First-principles data

When the reaction Mg* + 2 HCOOH(g) → Mg vacancy holding 2 H + Mg(HCOO)2(g) at a top Mg atom (originally bonded to 5 O) on bare MgO(100) (1.41 nm² cell) is calculated with ωB97M-V//r2SCAN+rVV10 (remark: r2SCAN+rVV10 missed its lab check on which materials etch), the total reaction energy per atom removed is 0.65 eV.
When the reaction Zn* + 2 F* + SiH4(g) → Zn vacancy + ZnHF(g) + SiH3F(g) at a top Zn atom (originally bonded to 5 F) on ZnF2(110) (1.65 nm² cell) is calculated with rev-vdW-DF2//r2SCAN+rVV10 (remark: r2SCAN+rVV10 missed its lab check on which materials etch), the total reaction energy per atom removed is 2.21 eV.
When the etch reaction NiCl2(s) + 2 NMe3(g) → NiCl2(NMe3)2(g) of NiCl2 bulk (space group R-3m) is calculated with rev-vdW-DF2//r2SCAN+rVV10 (remark: only r2SCAN+rVV10 has a lab check's verdict), the total reaction energy per atom removed is -0.11 eV.
We ran HSE06-D3(BJ)//r2SCAN+rVV10 on the reaction Al* + 3 F* + H2(g) → Al vacancy + AlHF2(g) + HF(g) at a top Al atom (originally bonded to 5 F) on α-AlF3(01-12) at its fivefold-coordinated site (lateral cell area of 1.92 nm²) (remark: r2SCAN+rVV10 missed its lab check on which materials etch) and found that its total reaction energy per atom removed is 6.67 eV.
When the reaction Zr* + 4 F* + HI(g) → Zr vacancy + ZrF3I(g) + HF(g) at a top Zr atom (originally bonded to 6 F) on β-ZrF4 (100) surface (lateral cell area of 1.54 nm²) is calculated with HSE06-D3(BJ)//r2SCAN+rVV10 (remark: r2SCAN+rVV10 missed its lab check on which materials etch), the total reaction energy per atom removed is 3.33 eV.
When the reaction Hf* + 4 F* + pyridine(g) → Hf vacancy + HfF4(py)(g) (py = pyridine) at a top Hf atom (originally bonded to 6 F) on non-crystalline HfF4 (lateral cell area of 1.39 nm²) is calculated with ωB97M-V//r2SCAN+rVV10 (remark: not checked against measurements; one site of one small amorphous model), the total reaction energy per atom removed is 1.87 eV.
When the reaction Hf* + 4 F* + 3 Ga(NMe2)3(g) → Hf vacancy + HfF(NMe2)3(g) + 3 GaF(NMe2)2(g) at a top Hf atom (originally bonded to already come out onto the surface, 6.3 Å from its site, and has 6 F) on F-covered monoclinic HfO2(-111), 18.3 F atoms/nm² (reconstructed surface, 1.31 nm² cell) is calculated with rev-vdW-DF2//r2SCAN+rVV10 (remark: r2SCAN+rVV10 missed its lab check on which materials etch; the surface has many rebuilt forms, and lower ones may exist; the surface is metastable, as it has a lower form), the total reaction energy per atom removed is 3.47 eV.
When the reaction Zn* + 2 F* + H2(g) → Zn vacancy + ZnHF(g) + HF(g) at a top Zn atom (originally bonded to 4 F and 1 O) on fluorinated w-ZnO(10-10) (11.9 F/nm²) (lateral cell area of 1.34 nm²) is calculated with rev-vdW-DF2//r2SCAN+rVV10 (remark: r2SCAN+rVV10 missed its lab check on which materials etch; the surface is metastable, as it has a lower form), the total reaction energy per atom removed is 2.43 eV.
When the reaction In* + 3 F* + HI(g) → In vacancy + InF2I(g) + HF(g) at a top In atom (originally bonded to 3 O and 3 F) on fluorinated bixbyite In2O3(111), with 3.4 F per nm² (1.78 nm² cell) is calculated with HSE06-D3(BJ)//r2SCAN+rVV10 (remark: r2SCAN+rVV10 missed its lab check on which materials etch), the total reaction energy per atom removed is 5.01 eV.
We ran r2SCAN+rVV10 on the reaction Hf* + 4 Cl* + CH3SH(g) → Hf vacancy + HfCl3(SCH3)(g) + HCl(g) at a top Hf atom (originally bonded to 4 O and 3 Cl) on Cl-terminated m-HfO2(-111) (9.2 Cl nm⁻²) (lateral cell area of 1.31 nm²) (remark: this method missed its lab check on which materials etch; includes the strain of a crowded layer; may include a rearrangement of the surface) and found that its total reaction energy per atom removed is 2.18 eV.
When the reaction La* + 3 F* + 3 CH3OH(g) → La vacancy + La(OCH3)3(g) + 3 HF(g) at a top La atom (originally bonded to 9 F) on (0001) LaF3 surface (lateral cell area of 1.33 nm²) is calculated with RPBE//r2SCAN+rVV10 (remark: r2SCAN+rVV10 missed its lab check on which materials etch), the total reaction energy per atom removed is 5.09 eV.
When the etch reaction HfF4(s) + 4 HBr(g) → HfBr4(g) + 4 HF(g) of HfF4 bulk (space group C2/c) is calculated with HSE06-D3(BJ)//r2SCAN+rVV10 (remark: only r2SCAN+rVV10 has a lab check's verdict), the total reaction energy per atom removed is 2.79 eV.